With AM05, we obtain for ScGa₄AlAs₆ (space group P3m1) a computed smallest direct gap of 0.746 eV. With HSE06, we obtain for WCo (space group Pmma) (+1.5% (001) biaxial strain, out-of-plane dimension fixed) (remark: without LO-TO splitting) a highest zone-center phonon frequency of 251 cm-1. Calculations on CuAlTe₂ (space group I4̄2d) (-1.6% (001) biaxial strain) with PET-OMat-S (machine-learned potential) yield a lowest optical phonon at the zone centre (negative if imaginary) of 47.60 cm⁻¹. Calculations on CdAlPSe (space group R3m) (in the CdAlAsSe lattice) with PBEsol (remark: doubtful) yield a static dielectric constant of 11.5. Calculations on BaMg₂S₃ (space group Immm) with PET-OMAD-S (machine-learned potential) yield a formation energy of -1.67 eV/atom. With WC, we obtain for LiK₂BiI₆ (space group R3) a volume of 40.3 Å³/atom. Calculations on TaSnS₂Se₂ (space group P3m1) with HSE06+D3(BJ) yield a formation energy of -0.62 eV/atom. Calculations on SrCa₂Al₂As₄ (space group C2/m) with WC (remark: doubtful: it includes the strain energy of another functional's geometry) yield a formation energy of -0.96 eV/atom. Calculations on In₄Ga₂As₃Sb₃ (space group P3m1) with r2SCAN (remark: without LO-TO splitting) yield a highest zone-center phonon frequency of 246 cm-1. With LDA, we obtain for LaYAgMg (space group P4mm) a density of states within about 0.2 eV of the Fermi level of 1.055 states/eV per atom and a mean Fermi velocity of 2.476 10⁵ m/s. With PBEsol, we obtain for La₂AgF₈ (space group C2/m) a bulk modulus of 37 GPa. Calculations on YPdRhGe2 (space group I-4m2) with LAK yield a volume of 18.5 Å³/atom. With MS2, we obtain for Ga₃P₂As (space group P3m1) (-2.25% (0001) biaxial strain, out-of-plane dimension fixed) a computed band gap of 1.46 eV. Calculations on Pd₄S (space group P4̄2₁c) (uniaxial strain ∥ [110]: +2%, transverse dimensions constant) with r2SCAN yield a lowest optical phonon at the zone centre (negative if imaginary) of 46.91 cm⁻¹. With mTASK, we obtain for ZrRuIrAl (space group F4̄3m) (remark: doubtful) a mean electron effective mass of 0.09 m_e. Calculations on Ag₈Ga (space group I4/mmm) with GFN1-xTB (tight binding) yield a lowest optical phonon at the zone centre (negative if imaginary) of 66.76 cm⁻¹.